r²SCAN gives tetragonal IrHfInO6 (P42nm) an electron effective mass of 6.30 mₑ.
r2SCAN+rVV10 predicts that triclinic C13H8BBr9N6Pd (P-1) has a number of electrons in occupied 2p states per N atom of 3.3, an occupied N 2p band centre relative to the VBM of -5.50 eV, a number of electrons in occupied 1s states per H atom of 0.7, an occupied H 1s band centre relative to the VBM of -5.09 eV, a number of electrons in occupied 4p states per Br atom of 5.0 and an occupied Br 4p band centre relative to the VBM of -3.02 eV.
r²SCAN gives monoclinic IrRhMg2 (Cm) a DOS(EF) of 0.28 per eV per atom.
r2SCAN+rVV10 gives monoclinic Pb2GeCl6 (P21/c) an energy above the hull (EAH) of 44 meV atom⁻¹, a cohesive energy per atom of 3.27 eV atom⁻¹, a density of 4.97 g/cc and a SOC-corrected formation energy of -1.181 eV atom⁻¹.
r²SCAN predicts that trigonal Pt2Ba3 (P-3m1) has an average Bader volume per Ba atom of 29.5 Å³ and an average Bader volume per Pt atom of 39.9 Å³.
r2SCAN+SOC predicts that KTl4Cl5 (Immm) has a valence-band spin splitting of 0.00 meV, a coefficient α of the SOC-induced valence-band spin splitting of 0.00 eV Å, a SOC-induced conduction-band spin splitting of 0.00 meV and a conduction-band spin-splitting coefficient α of 0.00 eV Å.
HSE06 gives CsCaPS4 (P21/m) a calculated Eg of 3.8 eV.
HSE06 predicts that monoclinic CrBiO4F (C2/m) has a calculated Eg of 3.4 eV.